Calculated properties

According to r2SCAN+SOC, W2Rh3Zn (space group P4/mmm) (remark: doubtful: it includes the strain energy of another functional's geometry) has a formation energy from the elements of -0.27 eV atom⁻¹.

At the HLE16 level, CuAlSSe (space group Cc) shows an electron effective mass of 0.28 m_e.

According to MS-B86bl, a (0001) slab of Ru$_{4}$Co (roughly 11 Å in thickness, a {111} face of the cubic parent, outermost ruthenium substituted with iridium) has a net magnetization of 0.38 μ_B/atom.

At the GGA-PBEsol level, the (010) surface of Ta10Nb3 (space group P-1) (5.4 Å film) shows a N(E) within ~0.2 eV of E$_{F}$ of 1.568 states/eV per atom.

At the SG4 level, a (110)-oriented Ca$_{3}$Zn$_{2}$Ge$_{4}$ surface (space group C2/m, monoclinic) (slab thickness = 11.7 Å) (remark: doubtful: it includes the strain energy of another functional's geometry) shows a specific surface energy of 0.87 J m-2.

At the GAM level, the (11-20) surface of BaIrSbO6 (space group P312) (8.0 Å film) shows a valence band maximum below the vacuum level of 5.41 eV.

At the r2SCAN+rVV10 level, a (11$\bar{2}$0)-oriented Mg$_{2}$NiO$_{3}$ surface (space group P$\bar{3}$m1, trigonal) (slab thickness = 4.5 Å) shows a largest single-site spin moment (m$_{max}$) of 1.252 μB.

According to r²SCAN, the (11-20) surface of MnFe2Ni (space group P-6m2) (3.7 Å film) (remark: doubtful) has a WF of 3.79 eV.